MACE-MPA-0 (machine-learned potential) predicts that Ni₅Co₂Sn in #139 has an E_form of -0.05 eV/atom.

SG4 gives LuHfIn in #129 a DOS within ~0.2 eV of EF of 0.843 states/eV per atom.